First-principles data

gas-phase protolysis Nb((CH3)3CN)(N(CH3)2)3 + H2O2 → Nb((CH3)3CN)(N(CH3)2)2(OOH) + HN(CH3)2 by transition-state theory with Eckart tunneling on PBE0-D3(BJ)//ωB97X-D3(BJ) (remark: the same calculation in ωB97M-V missed its lab check on rates; part of the path wasn't followed, so the barrier may be higher; overstated, as the saddle lies below the reactants) → base-10 logarithm of the limiting high-pressure rate constant k∞ in cm³ molecule⁻¹ s⁻¹ at 100 °C -10.8, base-10 logarithm of the limiting high-pressure rate constant k∞ in cm³ molecule⁻¹ s⁻¹ at 200 °C -11.7, base-10 logarithm of the limiting high-pressure rate constant k∞ in cm³ molecule⁻¹ s⁻¹ at 300 °C -12.2, base-10 logarithm of the limiting high-pressure rate constant k∞ in cm³ molecule⁻¹ s⁻¹ at 400 °C -12.6
slab model of the monoclinic HfO₂ (001) surface (P21/c, free-standing, 6 cation layers), 2×1 cell, bare, doped with 1 N for O and 1 F for O per 53 Å² cell, dopants in the outermost cation layer by PBEsol on r2SCAN+rVV10 geometries (remark: the same calculation in r2SCAN+rVV10 missed its lab check) → seg. energy w.r.t. film centre (negative = favourable) -0.903 eV per N
the reaction Ti(CH3)* + H* → Ti* + CH4* on Si/Ti-terminated Ti5Si3(0001) by harmonic transition-state theory on RPBE//rev-vdW-DF2 (remark: the program warned about an electronic state; the saddle is only one stage's, and another may be higher; DFT didn't follow the whole path) → base-10 logarithm of the per-site forward rate constant in s⁻¹ at 200 °C and unit coverages -2.4, base-10 logarithm of the per-site forward rate constant in s⁻¹ at 300 °C and unit coverages 0.4, base-10 logarithm of the per-site forward rate constant in s⁻¹ at 400 °C and unit coverages 2.3, common logarithm of the rate constant of the back reaction in s⁻¹ per site, at 300 °C and unit coverages 9.4
adsorbed CH₃NH₂ on the Al-terminated ZrAl₃(110) slab in the D0₂₃ structure by rev-vdW-DF2 (remark: this method missed its lab check) → adsorption energy, with more negative values meaning stronger binding -1.14 eV, ΔEf (vs. CH₄(g), NH₃(g), H₂(g)) -0.10 eV
hafnium diboride (HfB₂) (P6/mmm), AlB₂-type, (0001)[11̄00] shear, other stress components relaxed by RPBE (remark: past the first instability in r2SCAN) → τ_true at shear strain γ = 24.5% 39.5 GPa, τ_true at shear strain γ = 26.2% 39.8 GPa, τ_true at shear strain γ = 28% 39.4 GPa, τ_true at shear strain γ = 31.5% 38.4 GPa
second intermediate in the aqueous oxidation of the Ge-Ge bond of GeH2(OH)-GeH3 (a cluster model of germanium) by H2SO5, 3 further explicit waters, etchant at 1 mol/L, its parts already together, multistep oxidation; at this point: adduct by B3LYP-D4/C-PCM → Ge–Ge(leaving group) distance 2.433 Å
formation of cyclo[C(CHCH₃)CHCHCHCH]* and OH* from adsorbed ethylcyclopentadienyl and O* on Rh(100) by RPBE//rev-vdW-DF2 (remark: a lower path, on which other bonds change too, may exist) → activation barrier with respect to the separately adsorbed reactants 0.86 eV
low-density amorphous InGaZnO₄ (5.53 g/cm³), O atom (neighbours Zn at 1.90 Å (which has 4 O), Ga at 1.96 Å (6 O), In at 2.09 Å (6 O)), quenched sample no. 7, free of defects, convolved with a 1 eV broadening function, energies calibrated on the observed peak of ZnO by r2SCAN with a full core hole (remark: such values missed their lab check; a learned potential made the glass) → oxygen K-edge XAS onset (0.25 Mb cross-section threshold) 531.35 eV, center of gravity of the O K-edge absorption from 528 to 548 eV 538.76 eV, O K-edge XAS peak position (1st of 5 peaks) 533.7 eV, O K-edge absorption peak energy (2nd of 5 peaks) 537.0 eV, energy of the 3rd of 5 absorption maxima at the oxygen K edge 539.2 eV, location of the 4th of 5 maxima in the O K-edge absorption cross-section 541.4 eV